PBEsol predicts that Li₂ClI in I4̄2d, #122 has a static dielectric constant of 5.2.
PBEsol gives In₂P₃N₅ in I4̄m2, #119 (external pressure of 2 GPa) a wavenumber of the lowest-lying optical phonon at the Brillouin zone centre (negative if imaginary) of -397.7 cm^-1.
HSE06+D3 predicts that ICl₃ in P1̄, #2 (external pressure of 2 GPa) has a longest center-to-vertex distance in the I coordination polyhedron of 2.347 Å and a change in cell volume of -17.58 %.
r2SCAN predicts that HgCd₃SeTe₃ in P3m1, #156 has an electron effective mass of 0.05 m_0.